{"formula": "chlorinated m-HfO2(-111) with 9.2 Cl/nm²", "case": "reaction Hf(Me2amd)3* + Cl* → Hf vacancy + HfCl(Me2amd)3(g) (Me2amd = N,N'-dimethylacetamidinate) at a top Hf atom (originally bonded to 4 O and 3 Cl), A = 1.31 nm² per surface cell", "xc": "r2SCAN+rVV10", "remark": "not checked against measurements; includes the strain of a crowded layer; may include a rearrangement of the surface", "desorption energy of the volatile etch product [eV]": 2.02}